At the r2SCAN+rVV10 on rev-vdW-DF2 geometries level, an ordered monolayer of the carboxylic acid C12H22O2 (R-COOH → RCOO* + ½ H2, R = undec-10-enyl) on pristine Co(0001) (Γ = 4.76 molecules nm⁻², 1/cell) (remark: not checked against measurements) shows a ΔE_rxn per molecule (vs uncoated surface + gas, negative if favourable) of -1.93 eV and a work function Φ of the uncoated substrate of 5.12 eV. At the optB88-vdW on rev-vdW-DF2 geometries level, an ordered monolayer of the carboxylic acid C7H5F9O2 (R-COOH → RCOO* + H*, R = 1H,1H,2H,2H-perfluorohexyl, H* on a surface anion) on clean rutile TiO2(110) slab (Γ = 2.61 molecules nm⁻², 1/cell) (remark: not checked against measurements; sensitive to the slab's thickness) shows a ΔE_rxn per molecule (vs uncoated surface + gas, negative if favourable) of -2.61 eV. At the optB88-vdW on rev-vdW-DF2 geometries level, an ordered monolayer of the phosphonic acid C12H24F3O3P (R-PO(OH)2 → RPO3H* + ½ H2, R = 12,12,12-trifluorododecyl) on pristine Pt(111) (Γ = 5 molecules nm⁻², 1/cell) (remark: not checked against measurements; includes a rearrangement of the surface) shows a ΔE_rxn per molecule (vs uncoated surface + gas, negative if favourable) of -2.30 eV. At the BEEF-vdW on rev-vdW-DF2 geometries level, an ordered monolayer of the carboxylic acid C12H24O3 (R-COOH → RCOO* + ½ H2, R = 11-hydroxyundecyl) on bare TiN(100) surface (Γ = 4.48 molecules nm⁻², 2/cell) (remark: not checked against measurements) shows a ΔE_rxn per molecule (vs uncoated surface + gas, negative if favourable) of -2.92 eV and a work function Φ of the uncoated substrate of 3.14 eV. According to r2SCAN+rVV10 on rev-vdW-DF2 geometries, an ordered monolayer of the alcohol C4H10O (R-OH → RO* + H*, R = butyl, H* on a surface anion) on bare RuO2(110) (5.1 molecules per nm², 2 per cell) (remark: not checked against measurements; r2SCAN+rVV10's magnetism here may be an artefact; protons moved, so the layer isn't quite the equation's product; without spin, though the layer may be magnetic) has a ΔE_rxn per molecule (vs uncoated surface + gas, negative if favourable) of -1.89 eV. According to r2SCAN+rVV10 on rev-vdW-DF2 geometries, an ordered monolayer of the aminosilane C11H19NSi (O-H* + R-SiMe2(NMe2) → O-SiMe2R* + HNMe2, R = benzyl) on α-quartz SiO2(0001) surface with a geminal silanol density of 9.7 nm⁻² (Γ = 2.44 molecules nm⁻², 2/cell) (remark: not checked against measurements) has a ΔE_rxn per molecule (vs uncoated surface + gas, negative if favourable) of -0.97 eV. At the BEEF-vdW on rev-vdW-DF2 geometries level, an ordered monolayer of the phosphonic acid C7H9O3P (R-PO(OH)2 → RPO3H* + H*, R = benzyl, H* on a surface anion) on bare AlN(10-10) surface (Γ = 3.24 molecules nm⁻², 1/cell) (remark: not checked against measurements; protons moved, so the layer isn't quite the equation's product) shows a ΔE_rxn per molecule (vs uncoated surface + gas, negative if favourable) of -6.51 eV. According to optB88-vdW on rev-vdW-DF2 geometries, an ordered monolayer of the carboxylic acid C7H5F9O2 (R-COOH → RCOO* + ½ H2, R = 1H,1H,2H,2H-perfluorohexyl) on pristine Ir(111) (Γ = 2.24 molecules nm⁻², 1/cell) (remark: not checked against measurements; a thicker slab probably binds a little more strongly) has a ΔE_rxn per molecule (vs uncoated surface + gas, negative if favourable) of -1.38 eV.